Q: What does r2SCAN give for carbon replacing nitrogen (site 1 of 6) in monoclinic ordered In0.625Al0.375N (space group Pm) (substitution level 1/16)?
A: The substitution energy is 3.58 eV.